Simulation summary

Within r²SCAN on HSE06 geometries, Co on Si's site in 3C-SiC (space group F-43m) (3C polytype, charge -2, spin 3/2, about Td symmetry, nucleus: Co with 4 C at 2.02 Å, part of the defect and with the most spin) (remark: transition-metal guests' couplings missed their lab check; the orbital term is left out, and may be large; in a test radical the isotropic part was over 25% off the all-electron value) is found to have an A_iso(⁵⁹Co) of -55.4 MHz and an anisotropic ⁵⁹Co hyperfine parameter b (A∥ = a + 2b) of 0.00 MHz.

Within r²SCAN on HSE06 geometries, Co on the Hf site in ordered Hf₀.₅Zr₀.₅O₂ (space group Pc) (polar orthorhombic phase, Hf and Zr in alternate (001) planes, charge -1, spin 2, about C1 symmetry, nucleus: Co with 6 O at 1.86 to 2.22 Å, part of the defect and with the most spin) (remark: transition-metal guests' couplings missed their lab check; the orbital term is left out, and may be large; in a test radical the isotropic part was over 25% off the all-electron value) is found to have an A_iso(⁵⁹Co) of -133 MHz and an anisotropic ⁵⁹Co hyperfine parameter b (A∥ = a + 2b) of 41.7 MHz.

Co on the Sn site in rutile stannic oxide (space group P4₂/mnm) (charge 0, spin 1/2, about D2h symmetry, nucleus: Co with 6 O at 1.91 to 1.93 Å, part of the defect and with the most spin) was studied in DD-PBE0 on HSE06 geometries (remark: transition-metal guests' couplings missed their lab check; the orbital term is left out, and may be large), where its A_iso(⁵⁹Co) equals -115 MHz and its anisotropic ⁵⁹Co hyperfine parameter b (A∥ = a + 2b) equals -137 MHz.